At the PET-OMat-S (machine-learned potential) level, CaCoNiSn₂ [I4̄m2, No. 119] shows a lowest optical phonon at the zone centre (negative if imaginary) of 45.35 cm⁻¹.

At the PET-OMat-S (machine-learned potential) level, TiNbCo₅Pt [Pmm2, No. 25] shows a bulk modulus of 192 GPa.

At the r2SCAN level, TaNbCo₄Mo₂ [P4̄m2, No. 115] (+0.5% biaxial strain parallel to (001)) shows a strain normal to the (001) plane of -0.721 %.

According to SevenNet-l3i5 (machine-learned potential), D019 Ti₃In [P6₃/mmc, No. 194] (+1% uniaxial strain parallel to [11̄00]) has a volume of 18.2 Å³/atom.

At the r2SCAN level, AgPtCu₂ [P2/c, No. 13] shows a shortest distance from Pt to its first shell of neighbours of 2.627 Å and a longest distance from Pt to its first shell of neighbours of 2.794 Å.

At the r²SCAN+D3(BJ) level, C₂H₆Cd [P2₁/c, No. 14] (external pressure of 6 GPa) (remark: without LO-TO splitting) shows a top optical phonon of 3215 cm-1.

At the r²SCAN+rVV10 level, manganese gallium sulfide [P3̄m1, No. 164] (remark: not the ground state) shows an energy of formation of -0.97 eV/atom.

According to PBEsol+U, Ni2GeO4 [Fd-3m] (-1.5% uniaxial strain along [110]) has a net moment of 0.57 μB/atom.

According to EAM (force field), copper (+3% uniaxial deformation along [001], cell otherwise fixed) has an energy relative to the unstrained cell of 5.548 meV/atom and a uniaxial stress, positive in tension of 4.975 GPa.

According to r2SCAN, MnNiSn₄ [P4/mmm, No. 123] (remark: not the ground state) has a net moment of 0.62 μB/atom.

According to vdW-DF, NbWSe₄ [Pm, No. 6] has a volume of 24.1 Å³/atom.

According to LDA, MoSn₂ [Fddd, No. 70] has a density of states within about 0.4 eV of the Fermi level of 0.524 states/eV per atom.

At the r²SCAN+D3(BJ) level, NaHSe [P4/nmm] shows a volume of 20.7 Å³/atom.

According to MS-PBEl, Mn₂IrIn [F4̄3m, No. 216] (at the lattice parameters of Mn₂CoIn) has a net moment of 0.21 μB/atom.

According to PBEsol, Ta₂Al₃ [Cmcm, No. 63] has a density of states within about 0.2 eV of the Fermi level of 0.580 states/eV per atom.

At the HSE06 level, Pb3Sn2CdTe6 [C2/m] (at 1.5 GPa) shows a calculated smallest direct gap of 0.851 eV.